Within r²SCAN, Mg4Au5Sb [P4/mmm] is found to have an absorption of a small sphere in water (400 to 700 nm) of 11 μm²/μm³ and an absorption of a small sphere in water (700 to 1350 nm) of 1.9 μm²/μm³.
Within r²SCAN, rhombohedral Ca2PtAl3 [R-3m, no. 166] is found to have a states at the Fermi level of 0.43 per eV per atom.
monoclinic Ba2MgAl2 [C2/m, no. 12] was studied in r²SCAN, where its mean Bader basin volume (Ba) equals 33.2 Å³, its mean Bader basin volume (Mg) equals 13.5 Å³ and its mean Bader basin volume (Al) equals 44.8 Å³.
Within r²SCAN, SrLa3Ir8 [R3m] (remark: metallic, and in good metals electrons carry most of the heat) is found to have a bulk over shear modulus of 3.14, a longitudinal sound speed of 4.15 km/s, a transverse sound speed of 1.96 km/s, a mean sound speed of 2.21 km/s, a Debye temperature of 246 K and a minimum lattice thermal conductivity of 0.63 W/(m K).
Within r2SCAN+U+rVV10, cubic Cs2AgCrBr6 [Fm-3m, no. 225] is found to have a distance to the next valence band of its spin of 0.00 eV.
orthorhombic Ba3Zn2In3 [Cmcm, no. 63] was studied in r²SCAN, where its resistivity times mean free path along worst axis equals 58.8 ×10⁻¹⁶ Ω m².
Within r²SCAN, triclinic Cu7O4(TeO4)2(SO4)2 [P-1, no. 2] is found to have a formation energy of -0.83 eV per atom.
RbAuI6 [P-1] was studied in r2SCAN+rVV10, where its mean Bader charge (Rb) equals 0.84 e, its mean Bader charge (Au) equals 0.12 e and its mean Bader charge (I) equals -0.16 e.
UB4O8 [C2/c] was studied in r2SCAN+U, where its site moments (U) equals 1.74 μB.
Within r2SCAN + SOC, orthorhombic thallium(I) difluorophosphate (TlPO2F2) [Cmcm, no. 63] is found to have a valence spin splitting of 0.00 meV, a valence spin splitting coefficient α of 0.00 eV Å, a conduction spin splitting of 0.00 meV and a conduction spin splitting coefficient α of 0.00 eV Å.
monoclinic La12Co5Ir [C2/m, no. 12] was studied in r2SCAN+rVV10, where its plasma frequency equals 2.69 eV, its rms Fermi velocity equals 2.90 ×10⁵ m/s, its resistivity times mean free path equals 21.6 ×10⁻¹⁶ Ω m², its lowest plasma frequency equals 2.15 eV, its highest plasma frequency equals 2.93 eV and its resistivity times mean free path along best axis equals 18.3 ×10⁻¹⁶ Ω m².
C12H14I6N2 [P-1] was studied in r2SCAN+rVV10 shifted to the HSE06 gap, where its refractive index at long wavelengths equals 2.27, its electronic permittivity equals 5.16, its refractive index at 589 nm equals 2.70, its birefringence at long wavelengths equals 1.174, its birefringence at 589 nm equals 1.797 and its onset of direct absorption at 1 per μm equals 2.17 eV.
TiTaRh [Cmcm] was studied in r²SCAN, where its interband ε2 (3 eV) equals 20 and its interband ε2 (5 eV) equals 11.
Within r²SCAN, tetragonal Y5Pd2Al [I4/mcm, no. 140] is found to have a mean Bader charge (Y) of 1.37 e, a mean Bader charge (Pd) of -2.14 e and a mean Bader charge (Al) of -2.48 e.
Within r²SCAN, rhombohedral Y6MoO12 [R-3, no. 148] is found to have a mean Bader basin volume (Y) of 12.4 Å³, a mean Bader basin volume (Mo) of 8.6 Å³ and a mean Bader basin volume (O) of 14.4 Å³.
orthorhombic Sr3Si4 [Immm, no. 71] was studied in r²SCAN, where its states at the Fermi level equals 0.52 per eV per atom.
CuV2F12 [P-1] was studied in r2SCAN+U+rVV10, where its net magnetic moment equals 0.07 μB per atom.
tetragonal Rh2PtSn [P4/mmm, no. 123] was studied in r²SCAN, where its resistivity times mean free path along worst axis equals 10.3 ×10⁻¹⁶ Ω m².
orthorhombic TaV5Mn6 [Cmmm, no. 65] was studied in r²SCAN, where its elastic constant (C44) equals 77.1 GPa, its elastic constant (C55) equals 79.2 GPa and its elastic constant (C66) equals 68.9 GPa.
tetragonal NiPdPt2 [P4/mmm, no. 123] was studied in r²SCAN, where its magnetisation equals 0.43 T and its spin polarisation at Fermi level equals -44 %.
Pd14InSb [P4/mmm] was studied in r²SCAN, where its quadrupole coupling size (Sb) equals 59.2 MHz and its highest NQR line (Sb) equals 17.7 MHz.
tetragonal Ti2FeIr9 [P4/mmm, no. 123] was studied in r²SCAN, where its plasma frequency equals 4.98 eV, its rms Fermi velocity equals 4.25 ×10⁵ m/s, its resistivity times mean free path equals 9.52 ×10⁻¹⁶ Ω m², its lowest plasma frequency equals 4.34 eV, its highest plasma frequency equals 5.28 eV and its resistivity times mean free path along best axis equals 8.55 ×10⁻¹⁶ Ω m².
Within r2SCAN+rVV10, rhombohedral Y8SiBi3Te4 [R-3m, no. 166] is found to have a plasma frequency of 3.82 eV, a rms Fermi velocity of 6.77 ×10⁵ m/s, a resistivity times mean free path of 23.4 ×10⁻¹⁶ Ω m², a lowest plasma frequency of 3.81 eV, a highest plasma frequency of 3.84 eV and a resistivity times mean free path along best axis of 23.3 ×10⁻¹⁶ Ω m².
orthorhombic Y3Sc2Zn3 [Immm, no. 71] was studied in r²SCAN, where its permittivity at 633 nm (ε1) equals 0.84 and its permittivity at 633 nm (ε2) equals 16.